Computed values

A surface Hf atom (bonded to 5 O and F, and to F of the adsorbate; 3.4 Å below the adsorbate-free surface's top heavy atom) beside intact adsorbed CHF3 on amorphous HfO2 with 6.7 F per nm² (coverage 0.84 per nm²) was studied in r²SCAN on r²SCAN+rVV10 geometries (remark: one small patch, and a learned potential made the glass; the surface is metastable, as it has a lower form), where its Bader atomic charge q(Hf) in the electronic ground state equals 2.65 e and its QTAIM charge of Hf in the presence of the core hole, including the hole's charge equals 2.79 e.
Within LC-ωPBE-D3(BJ)/SMD//B3LYP-D4 with no outer waters, the aqueous conversion of [Ba(C2O4)(H2O)8] (tricapped trigonal prismatic, singlet, ligand bound by 1 carboxyl O) to [Ba(C2O4)(H2O)5] (pentagonal bipyramidal, singlet, ligand bound by 2 carboxyl O) (balanced by liquid water; ligand, in any protonation state: oxalate) (remark: not checked against measurements) is found to have a ΔG°(25 °C) of -26.0 kJ mol⁻¹.
Within transition-state theory on ωB97M-V//r²SCAN+rVV10, the reaction O-Cu(hfac)* + H2 → O-CuH* + Hhfac (co-reactant's ligand exchange; following O-H* + Cu(hfac)2 → O-Cu(hfac)* + Hhfac; the grafted Cu is bonded to one O of the surface) on α-cristobalite SiO2(101) surface with a single-silanol density of 4.9 nm⁻² (1.63 nm² simulation cell) (remark: r2SCAN+rVV10 missed its lab check on barriers; the products lie above the transition state) is found to have a log10 r (r in s⁻¹ per free site), from the gas phase at 1 Torr and 100 °C of -10.9, a log10 r (r in s⁻¹ per free site), from the gas phase at 1 Torr and 200 °C of -7.8, a log10 r (r in s⁻¹ per free site), from the gas phase at 1 Torr and 300 °C of -5.8, a log10 r (r in s⁻¹ per free site), from the gas phase at 1 Torr and 400 °C of -4.3, a log10 of the rate coefficient in s⁻¹ for crossing the barrier out of the adsorbed state at 100 °C of -6.2 and a log10 of the rate coefficient in s⁻¹ for crossing the barrier out of the adsorbed state at 200 °C of -2.5.
A surface Si atom (bonded to Si and Ge, and to 2 O of the adsorbate; 0.4 Å below the adsorbate-free surface's top heavy atom) beside reacted H2O2 (split into OH (on Ge and Si) and OH (on Si)) on bare Si0.5Ge0.5(100) slab with surface dimers buckled in a p(2 × 2) pattern (0.82 nm⁻² coverage) was studied in r²SCAN+rVV10 (remark: one random arrangement of the alloy; other products may be lower), where its bond distance R(Si–Si) equals 2.37 Å, its Si–Ge bond length equals 2.40 Å, its shortest surface–adsorbate Si–O distance equals 1.65 Å and its largest Si(surface)–O(adsorbate) bond distance equals 1.73 Å.
Interstitial H next to interstitial H in beta-Si3N4 [P63/m] (net spin 1 μB at charge -1 and 0 μB at charge -2, in a metastable form at charge -1) was studied in DFT-r2SCAN (remark: one charge is never the lowest (negative U); the pair isn't bound at some charges; such barriers missed their lab check, and real ones can be far lower), where its classical electron capture barrier at charge -1 from the configuration coordinate diagram equals 0.33 eV, its Marcus barrier height for electron trapping at the defect with charge -1 equals 0.83 eV and its activation barrier for capture of a hole at charge -2, Marcus model equals 0.17 eV.
A Zn atom (neighbours O at 1.97, 2.00 and 2.04 Å; H at 1.67 Å; nearest metal Zn at 2.79 Å; 1.67 Å from the defect) at an O vacancy holding one H (charge +1; as H on metal; the missing O was bonded to 4 Zn; nearest metals Zn at 1.9 Å, Zn at 1.9 Å, Zn at 2.4 Å, Zn at 3.1 Å and Zn at 3.2 Å) in amorphous In-Zn mixed oxide with a molar In-to-Zn ratio of 1:2 was studied in HSE06 on r²SCAN geometries (remark: such values missed their lab check; a learned potential made the glass), where its C_Q (e²qQ/h) of ⁶⁷Zn equals 15.3 MHz and its quadrupolar asymmetry equals 0.40.
The band of the symmetric Ru-O stretch of O bonded to three Ru and Ti (the lower in wavenumber of 2 such; one mode per cell) at the reacting site after the step TiCl4 → TiCl3* + Cl* on Ru(0001)-(2×2)-O (hcp hollow, 1/4 ML) (slab model with a cell area of 1.0 nm²) was studied in rev-vdW-DF2 (remark: such values missed their lab check in r2SCAN+rVV10; the product may have lower forms), where its harmonic vibrational frequency equals 334 1/cm.
Within DFT-r2SCAN, antipolar orthorhombic (Pbca) ZrO2 (clamped to the polar phase's (101) plane at +1% biaxial strain, in its own lowest orientation) (remark: not checked against measurements) is found to have a short lattice constant of the pseudocubic cell of 5.069 Å, a pseudocubic lattice parameter b_pc, with a_pc ≤ b_pc ≤ c_pc of 5.123 Å and a longest pseudocubic lattice parameter of 5.293 Å.
Within DFT-r2SCAN, an ordered alloy with Mg on 1 of 16 Mo sites in Mo (molybdenum) [Im-3m] (Mo15Mg (Pm-3m), neutral cell, [100] uniaxial tension with lateral and shear stresses relaxed) is found to have a transverse strain along [010] at 1% tensile strain of -0.3 %, a transverse strain along [010] at 2.5% tensile strain of -0.7 %, a transverse strain along [010] at 5% tensile strain of -1.3 %, a transverse strain along [010] at 7.5% tensile strain of -1.9 %, a transverse strain along [010] at 10% tensile strain of -2.6 % and a transverse strain along [010] at 12.5% tensile strain of -3.4 %.
An O atom (bonded to 1 In and 2 Ga; 2.63 Å from the defect) at interstitial H (charge -1; as H on metal; nearest metals Zn at 1.6 Å, In at 1.9 Å, Ga at 2.5 Å, Ga at 3.0 Å and Ga at 3.4 Å) in amorphous In-Ga-Zn-O (In:Ga:Zn = 1:1:2) was studied in DFT-r2SCAN (remark: such values missed their lab check; a learned potential made the glass; usually not the lowest form at this charge; includes a lasting rearrangement of the glass), where its ¹⁷O quadrupolar coupling constant C_Q equals 6.12 MHz and its quadrupolar asymmetry equals 0.12.
the dissociation equilibrium [Fe(C2H7NO)(H2O)4]²⁺ ⇄ H⁺ + [Fe(C2H7NO)(OH)(H2O)2]⁺ + H2O in aqueous medium (ligand, in any protonation state: ethanolamine) was studied in PBE0-D3(BJ)/SMD//B3LYP-D4 with 12 explicit outer waters (remark: the same calculation in ωB97M-V/SMD missed its lab check; the method's mean absolute error on like measurements is 2.2 log units), where its acid dissociation constant (pKa) at 25 °C equals 7.8.
C on the O site in alpha-aluminium oxide (charge state 0, 2 unpaired spins, defect concentration 1e20 cm⁻³, isotropic average) was studied in HSE06 (partly with r²SCAN force constants) + T-matrix and Boltzmann transport (remark: the same calculation in r2SCAN missed its lab check; leaves out scattering by the defect's spin or reorientation), where its LTC at 300 K with the defect modelled solely by its mass difference ΔM equals 37.2 W/mK and its lattice thermal conductivity κ_L at 300 K including only the force-constant perturbation of the defect equals 34.9 W/mK.
Within HSE06 on r²SCAN geometries, an In atom (bonded to 6 O; 3.16 Å from the defect) at interstitial H (charge -1; as H on metal; nearest metals In at 1.8 Å, In at 1.9 Å, Zn at 2.6 Å, In at 3.2 Å and Zn at 3.5 Å) in amorphous In-Zn oxide (In:Zn = 2:1) (remark: such values missed their lab check, which had only other elements; a learned potential made the glass; usually not the lowest form at this charge) is found to have a C_Q (e²qQ/h) of ¹¹⁵In of 221 MHz.
Within r²SCAN-D4//ωB97X-D3(BJ), the gas-phase dissociative electron attachment e⁻ + Nb(iPr)F4 → NbF4 + iPr⁻ (remark: not checked against measurements) is found to have a thermochemical threshold at 0 K of 2.51 eV.
Within r²SCAN+rVV10, an orthorhombic (Pca2_1) HfO2(111) ferroelectric capacitor with Ru(0001) electrodes at zero bias (6 cation planes thick, hcp Ru strained to fit the film, abrupt single-domain model, polarization counted from cubic fluorite, with 1/2 N added for each outermost cation at its top interface, polarized away from the top interface, at the interface that the polarization points toward) (remark: not checked against measurements) is found to have an areal number density of film O to electrode Ru contacts of 6.7 per nm², a shortest contact distance between film O and electrode Ru atoms of 2.05 Å, an avg. contact length, film O to electrode Ru of 2.10 Å, an areal number density of film Hf to electrode Ru contacts of 31.2 per nm², a shortest contact distance between film Hf and electrode Ru atoms of 2.98 Å and an avg. contact length, film Hf to electrode Ru of 3.36 Å.
A defect pair of Ca on the Ga site and a Ga monovacancy in monoclinic gallia (4-fold O-coordinated Ga site (mean distance 1.84 Å) and 6-fold O-coordinated Ga site (mean distance 2.00 Å), total magnetic moment 0 μB for q = -2 and 1 μB for q = -3, metastable configuration for q = -2) was studied in DD-r²SCAN (remark: one charge is never the lowest (negative U); may be a broken-symmetry spin state; the pair isn't bound at some charges; an unsure charge correction; the host also self-traps holes; such values missed their lab check), where its vertical photoluminescence energy for hole capture at charge -3 equals 1.13 eV and its vertical hole photoionization energy of the defect in charge state -2 equals 3.93 eV.
Within rev-vdW-DF2, SiH4 adsorbed on the (131) surface of C54-phase TiSi2 with mixed Si/Ti termination (lattice parameters a < b < c) (remark: this method missed its lab check on binding energies; some starts fell apart, so it may be short-lived) is found to have an adsorption Gibbs free energy ΔG_ads(T, p) at T = 200 °C and p = 10 Pa, harmonic approximation of 0.03 eV, an adsorption Gibbs free energy ΔG_ads(T, p) at T = 300 °C and p = 10 Pa, harmonic approximation of 0.26 eV and an adsorption Gibbs free energy ΔG_ads(T, p) at T = 400 °C and p = 10 Pa, harmonic approximation of 0.49 eV.
Within RPBE//rev-vdW-DF2, the dissociation of adsorbed CH3CH2I to adsorbed CH3CHI and H on Rh(111) with 1.9 preadsorbed acetylacetonate ligands per nm² (1.57 nm² cell, acac: acetylacetonate) (remark: the reactant is unbound in this method, so this means little) is found to have an intrinsic activation energy of the surface step, from the adsorbed reactant of 1.07 eV.
the reaction SiH3CH3* → CH3* + SiH3* on Co/Si-terminated CoSi(100) precovered with 13.7 Si per nm² (1.17 nm² cell) was studied in harmonic transition-state theory on optB88-vdW//rev-vdW-DF2 (remark: the same calculation in rev-vdW-DF2 missed its lab check on clean surfaces' barriers), where its log10(k_1/s⁻¹), forward step, T = 200 °C equals -8.1, its log10(k_1/s⁻¹), forward step, T = 300 °C equals -4.8, its log10(k_1/s⁻¹), forward step, T = 400 °C equals -2.4, its log₁₀(k_−1/s⁻¹), reverse step, per site with θ = 1 for each reacting adsorbate, T = 300 °C equals -13.6 and its log10 of the reactive uptake coefficient per gas-surface collision at T = 300 °C equals -16.0.
CH4 adsorbed on Ir(211) precovered with 8.2 CH3 per nm² (1.09 nm² cell) was studied in rev-vdW-DF2 (remark: this method missed its lab check on clean surfaces), where its E_ads (negative if bound) equals -0.14 eV and its ΔE_ads relative to the clean surface (positive = weaker adsorption) equals 0.08 eV.
Within r²SCAN on HSE06 geometries, a defect pair of Si on the As site and Zn on the Ga site in GaAs (gallium monoarsenide) (charge -1, spin 1/2, about C3v symmetry, nucleus: Ga with 4 As at 2.45 to 2.46 Å, 6.14 Å from the atom with the most spin, mean of 3 alike) (remark: the isotropic part lacks core polarization; in a test radical the isotropic part was over 25% off the all-electron value) is found to have an A_iso(⁶⁹Ga) of 9.21 MHz and an axial hyperfine coupling constant b of ⁶⁹Ga (with A∥ = a + 2b) of 2.54 MHz.
An In atom (bonded to 5 O; 3.49 Å from the defect) at an O vacancy with one H 4.2 Å away (charge +1; as H on metal; the missing O was bonded to 3 In and 1 Zn; the metals nearest to the vacant site are In at 2.0 Å, In at 2.3 Å, In at 2.5 Å, Zn at 2.6 Å and Zn at 2.6 Å) in amorphous In-Zn mixed oxide with a molar In-to-Zn ratio of 1:1 was studied in DFT-r2SCAN (remark: such values missed their lab check, which had only other elements; a learned potential made the glass), where its C_Q (e²qQ/h) of ¹¹⁵In equals -162 MHz and its quadrupolar asymmetry equals 0.77.
Within LAK with a full core hole on r²SCAN geometries, an O atom (neighbours Ga at 1.84 Å (which has 4 O), Zn at 1.90 Å (4 O), Zn at 1.91 Å (4 O); 3.25 Å from the defect) at an O vacancy (charge 0; the missing O was bonded to 2 In and 1 Ga; nearest metals In at 1.3 Å, In at 1.8 Å, Ga at 2.9 Å, Zn at 3.3 Å and Zn at 3.5 Å) in amorphous In-Ga-Zn-O (In:Ga:Zn = 1:3:2) (1 eV broadening, energies calibrated against the measured ZnO peak) (remark: not checked against measurements; a learned potential made the glass) is found to have a maximum cross-section σ_max of the 1st of 3 O K-edge absorption peaks of 1.15 Mb, a maximum cross-section σ_max of O K-edge absorption peak 2 of 3 of 0.83 Mb and an O K-edge XANES peak cross-section (peak 3 of 3) of 0.46 Mb.
Within DD-PBE0, H interstitial in 1:1:1 (In:Sn:Zn) amorphous In-Sn-Zn oxide (realization no. 2 of the 150-atom cell, electron chemical potential at the CBM, atomic reference ½H2) (remark: a learned potential made the glass; not checked against measurements) is found to have a lowest defect formation energy over all sites, charge state +1 of -1.33 eV and a defect formation energy at the lowest-energy site (q = -1, only the hydride counted for q = -1) of 0.53 eV.
B on the O site in ZnInGaO4 (IGZO) [R3m] (ordered model, O site with 3×Ga + 1×Zn coordination, q = +3 e, B moves off the site into a vacancy-plus-interstitial-like geometry, carrier scattering neglected, average over directions) was studied in r²SCAN + T-matrix and Boltzmann transport (remark: this method missed its lab check on dopants that give free carriers; the defect's scattering is probably a little low; the real, disordered material conducts heat much less well; its structure depends on the supercell's size), where its number density of defects degrading the 300 K lattice thermal conductivity by 10% equals 9.4e+18 cm^-3 and its number density of defects degrading the 300 K lattice thermal conductivity by 50% equals 1.6e+20 cm^-3.
Within r²SCAN+rVV10, a free-standing (110) film of 6 cation layers cut from rutile (P42/mnm) GeO2 (2×1 cell, bare, doped with 2 La for Ge and 1 O vacancy per 36 Å² cell, dopants in the outermost cation layer) (remark: not checked against measurements) is found to have a mean CN_eff(La) of 5.5, an average La–ligand distance in the first coordination shell of 2.396 Å, an average Bader charge of La of 2.21 e, a nearest-neighbor La–La distance of 3.70 Å, a min. V_O–La spacing of 0.68 Å and a mean Δ(bond vector) far from dopants of 0.01 Å.
the aqueous oxidation of the Ga-As bond of Ga(OH)2(H2O)-AsH2 (a cluster model of GaAs) by Cl2 (3 further explicit waters, etchant at 1 mol/L, multistep oxidation) was studied in B3LYP-D4/C-PCM (remark: this method missed its lab check; rough, as its top isn't a saddle; the metal has fewer neighbors than in many solids, so may react far more easily than its film; the metal may hold too few waters; ωB97M-V's barriers on metals are below measured ones), where its Gibbs free energy increase at 25 °C between the two points that define the ωB97M-V barrier equals -8.3 kJ mol⁻¹.
Ir on the Nb site in Nb4N3 [I4/mmm] (most favorable crystallographically distinct site) was studied in DFT-r2SCAN, where its Bader charge on Ir equals 0.13 e, its atomic magnetic moment of iridium equals 0 μB, its relaxation volume equals -2.1 Å3 and its shortest iridium-nitrogen distance equals 2.09 Å.
the second transition state for Si–O bond breaking in SiO2 wet etching by aqueous F⁻ (cluster model Si(OH)2F-OSi(OH)3) (1 further explicit water, etchant at 1 mol/L, associative path; at this point: Si-O breaks) was studied in B3LYP-D4/C-PCM, where its Si–O(leaving group) distance equals 2.507 Å and its absolute value of the imaginary frequency equals 131 1/cm.
Within HSE06 at r²SCAN's lattice, a defect pair of C on the B site and O on the N site in BN (boron nitride) [F-43m] (q = +1, C3v) is found to have a ⟨d(C–N)⟩ over 3 N neighbors of the defect C of 1.446 Å and a ⟨d(O–B)⟩ over 3 B neighbors of the defect O of 1.530 Å.
Within TASK, interstitial H near the interfaces of ZrO2 on an interfacial SiO2 layer on Si(001) (1.3 Å into the amorphous SiO2 from interface 1, the upper (001) face of Si against SiO2, bonded to 1 O at charge +1, bonded to 1 Si at charge -1) (remark: one site in one model; one charge is only metastable; its rebonding leaves an atom further out short of a bond; the same calculation in HSE06 missed its lab check) is found to have a thermodynamic transition level ε(+1/0) relative to the Si valence band maximum of -0.38 eV.
An O atom (neighbours Ga at 1.86 Å (which has 4 O), Ga at 2.02 Å (5 O), In at 2.12 Å (6 O), In at 2.18 Å (6 O)) in amorphous In-Ga-Zn-O (In:Ga:Zn = 3:2:1) (sample 5, generated by quenching, no defect introduced, smeared by 1 eV, energy axis anchored to the peak position measured for ZnO) was studied in r²SCAN with half a core hole (remark: such values missed their lab check; a learned potential made the glass), where its oxygen K-edge XAS onset (0.25 Mb cross-section threshold) equals 532.86 eV, its centre of gravity of the oxygen K-edge X-ray absorption spectrum over 528–548 eV equals 539.21 eV, its photon energy of the 1st of 2 absorption maxima at the oxygen K edge equals 535.2 eV and its O K-edge absorption peak energy (2nd of 2 peaks) equals 540.1 eV.